Simulation summary

We ran DFT (PBEsol) on a hydrogen dopant on an oxygen site (H_O) (next to 2 Zr) in Hf1 La4 O14 Zr3 [R-3m, #166] (1/28 substitution) and found that its total spin moment per cell is 1 μB and its max. atomic spin moment ms is 0.195 μB. We ran MACE-MPA-0 (machine-learned potential) on a neutral vacant silicon site (Va_Si) in Mg2 N4 Si1 Sn1 [I-4, #82] (40-atom simulation cell, with respect to the elemental phases) and found that its defect formation enthalpy ΔHf is 11.26 eV.